With r²SCAN with spin–orbit coupling, we obtain for CeCuNTe [P4/nmm] a magnitude of the valence-band spin splitting of 0.00 meV, a VB spin-splitting coefficient α of 0.00 eV Å, a conduction-band spin splitting of 0.00 meV and a conduction-band spin-splitting coefficient α of 0.00 eV Å.

With r²SCAN with spin–orbit coupling, we obtain for CdCa₂SbP [Cmc2₁] a magnitude of the valence-band spin splitting of 16 meV, a VB spin-splitting coefficient α of 0.80 eV Å and a conduction-band spin splitting of 0.00 meV.

Calculations on HfCu₂SeS₂ [C2/m] with r²SCAN with spin–orbit coupling yield a magnitude of the valence-band spin splitting of 0.00 meV, a VB spin-splitting coefficient α of 0.00 eV Å, a conduction-band spin splitting of 0.00 meV and a conduction-band spin-splitting coefficient α of 0.00 eV Å.

With r²SCAN with spin–orbit coupling, we obtain for BaNb₂O₁₁As₂ [R3̄m] a magnitude of the valence-band spin splitting of 0.00 meV, a VB spin-splitting coefficient α of 0.00 eV Å, a conduction-band spin splitting of 0.00 meV and a conduction-band spin-splitting coefficient α of 0.00 eV Å.

With r²SCAN with spin–orbit coupling, we obtain for LaSbS₂Br₂ [P2₁/c] a magnitude of the valence-band spin splitting of 0.00 meV, a VB spin-splitting coefficient α of 0.00 eV Å, a conduction-band spin splitting of 0.00 meV and a conduction-band spin-splitting coefficient α of 0.00 eV Å.

With r²SCAN with spin–orbit coupling, we obtain for the strontium lanthanum cobalt oxide SrLaCoO₄ [I4mm] a magnitude of the valence-band spin splitting of 11 meV and a conduction-band spin splitting of 0.00 meV.

With r²SCAN with spin–orbit coupling, we obtain for NaLiCuBr3 [P21/m] a magnitude of the valence-band spin splitting of 0.00 meV, a VB spin-splitting coefficient α of 0.00 eV Å, a conduction-band spin splitting of 0.00 meV and a conduction-band spin-splitting coefficient α of 0.00 eV Å.

With r²SCAN with spin–orbit coupling, we obtain for P [P2/m] a magnitude of the valence-band spin splitting of 0.00 meV, a VB spin-splitting coefficient α of 0.00 eV Å, a conduction-band spin splitting of 0.00 meV and a conduction-band spin-splitting coefficient α of 0.00 eV Å.